Simulation summary

| Compound | Symmetry | System | Theory | Remark | E_surf [J/m^2] |
|---|---|---|---|---|---|
| LaCo2Ga5 | No. 71 | (100) facet, 6.0 Å film | LDA | doubtful: it includes the strain energy of another functional's geometry | 1.51 |
| Ta4CoSi | No. 124 | (101) facet, 3.9 Å film | HISS | doubtful: it includes the strain energy of another functional's geometry | 3.03 |
| CaCu3 | No. 166 | (11-20) facet, 6.2 Å film | optB88-vdW | - | 1.37 |
| Mg2CdZn2Se5 | I-4m2 | (100) surface, 6.2 Å film | PBEsol | - | 0.46 |